Computed values

Compound & Symmetry & Case & Theory & Remark & Result \\
\hline
amorphous mixed oxide of indium, gallium and zinc in the atomic proportions 1:3:6 & - & O atom (neighbours Zn at 1.90 Å (which has 3 O), Ga at 1.92 Å (4 O), Zn at 2.02 Å (4 O); 2.32 Å from the defect) at an O vacancy (charge +1; the missing O was bonded to 1 Ga and 3 Zn; nearest metals Ga at 1.6 Å, Zn at 2.0 Å, Zn at 2.0 Å, Zn at 2.6 Å and Zn at 3.5 Å) & HSE06 on r²SCAN geometries & not checked against measurements; a learned potential made the glass; this form is never the stable one in HSE06 & isotropic ¹⁷O hyperfine coupling -49.4 MHz; principal ¹⁷O hyperfine value (smallest in size) -38.8 MHz; principal ¹⁷O hyperfine value (middle in size) -39.2 MHz; principal ¹⁷O hyperfine value (largest in size) -70.0 MHz \\
surface reaction CCHCHCC_ads → CHCHC_ads + C2_ads over Mo(321) & - & - & optB88-vdW//rev-vdW-DF2 & the same calculation in rev-vdW-DF2 missed its lab check & activation barrier from the adsorbed reactant 1.02 eV \\
β-trisilicon tetranitride & - & S dopant on a N site, at the N site with 3 Si neighbors (average distance 1.74 Å), spin moment 1 μB in the -2 charge state and 0 μB in the -3 charge state, with the -3 charge state in a metastable structure & HSE06 & it has rearranged away from the named sites; one charge is never the lowest (negative U); such values missed their lab check & emission width at 0 K (hole capture at charge -3) 0.55 eV \\
a-In-Zn-O (cation ratio In:Zn = 5:1) & - & In atom (bonded to 6 O; 3.70 Å from the defect) at interstitial H (charge +1; as a hydroxyl; nearest metals In at 2.5 Å, In at 2.6 Å, In at 2.7 Å, In at 2.9 Å and In at 3.0 Å) & HSE06 on r²SCAN geometries & such values missed their lab check, which had only other elements; a learned potential made the glass & quadrupole coupling C_Q of ¹¹⁵In 220 MHz \\
Si(100)-p(2×2) (clean, buckled dimers) & - & C atom (bonded to O and Mo; C-O 1.14 Å, C-Mo 2.11 Å; one of 2 alike) of intact adsorbed Mo(CO)6, surface coverage 0.85 nm⁻² & r²SCAN+rVV10 & at best metastable, as a reacted form is lower & height above the adsorbate-free surface's top heavy atom 3.8 Å \\
the gas-phase oxidative addition RhH(CO)3 + NH3 → RhH2(NH2)(CO)3 & - & - & CCSD(T)//ωB97X-D3(BJ) & the same calculation in ωB97M-V missed its lab check on transition metals' reaction enthalpies & reaction enthalpy at 298 K 83.2 kJ/mol \\
cubic Al$_{2}$Lu intermetallic & Fd$\bar{3}$m & Lu self-interstitial & r2SCAN & this method missed its lab check on diffusion in compounds; its lowest form is Lu on Al's site plus Al interstitial; a lower path may exist & migration barrier 1.44 eV; activation energy of diffusion, formation plus migration (stoichiometric crystal at 300 °C) 6.43 eV; migration barrier counted from the lowest metastable state on its path 0.07 eV \\
low-density a-InGaZnO$_{4}$ (ρ = 5.53 g/cm³) & - & O atom (neighbours Zn at 1.89 Å (which has 4 O), In at 2.18 Å (5 O), In at 2.20 Å (5 O), In at 2.24 Å (6 O); 2.63 Å from the defect) at interstitial H (charge -1; as H on metal; nearest metals In at 1.8 Å, In at 2.3 Å, Ga at 3.2 Å, Zn at 3.5 Å and Ga at 3.5 Å) & HSE06 ΔSCF on r²SCAN geometries & not checked against measurements; a learned potential made the glass; usually not the lowest form at this charge; without the cell's charged background, about 0.2 eV higher per unit of positive charge & core-level O 1s binding-energy shift (relative to its element's mean in the defect-free film) -0.77 eV \\
C at the Σ11 (113)[1$\bar{1}$0] STGB in fcc Ir & - & interstitially segregated, 2.72 solute atoms per square nanometre & PBEsol + Landauer transport & the same calculation in r2SCAN missed its lab check on pure metals' clean boundaries & specific resistance added to the clean boundary's 0.062 fΩ m²; specific resistance 0.343 fΩ m²; mean electron reflection probability 41.2 %; Landauer conductance per area 1.203 ×10¹⁵ S/m² \\
16-formula-unit anatase TiO$_{2}$ cell containing 1 Mg_Ti and 1 oxygen vacancy (V_O) & - & most favorable arrangement found, cell and ions relaxed, space group Pm, axes referred to ideal anatase, a ≤ b & PBEsol on r²SCAN+rVV10 geometries & not checked against measurements & mean Born effective charge of Ti along a 6.40 e; mean Born effective charge of Ti along b 6.01 e; mean Born effective charge of Ti along c 5.57 e; mean Born effective charge of Mg along a 2.43 e; mean Born effective charge of Mg along b 2.00 e; mean Born effective charge of Mg along c 2.48 e \\
clean Si(001)-2×1, with one Ga atom in the nearest like top site that isn't bonded to the site & - & reaction SiH4(g) → SiH3* + H* (dissociative adsorption) at the two atoms of one dimer (bare Si and bare Si), 2.36 nm² cell & rev-vdW-DF2//r²SCAN+rVV10 & r2SCAN+rVV10 missed its lab check on barriers & activation barrier (from the adsorbed state) 0.40 eV; transition-state energy (relative to the separated reactants) 0.01 eV; reverse barrier 2.06 eV; overall barrier (largest rise from any state to a later one) 0.40 eV \\
germanium (Ge) & - & substitutional B, q = -1, n$_{def}$ = 1 × 10²⁰ cm⁻³, no scattering by free carriers & PBEsol (partly with r²SCAN force constants) + T-matrix and Boltzmann transport & the same calculation in r2SCAN missed its lab check on dopants that give free carriers; from a small supercell, whose images affect the defect strongly; the host's gap nearly or wholly closes in this functional & reduction of the lattice thermal conductivity at 300 K 19 %; added thermal resistivity at 300 K 4.8 m K/kW \\